Computed values

Task: estimate the rev-vdW-DF2 result for an ordered monolayer of the thiol C6H6S (R-SH → RS* + ½ H2, R = phenyl) on pristine Ni(111) (3.21 molecules per square nanometre, with 1 in the computational cell) (remark: not checked against measurements; a ring has leant over, and binds through its carbons).
Answer: reaction energy per molecule relative to the uncoated surface and gas-phase molecules (negative = favorable) -2.08 eV and reaction energy per unit area relative to the uncoated surface and gas-phase molecules (negative = favorable) -6.7 eV/nm²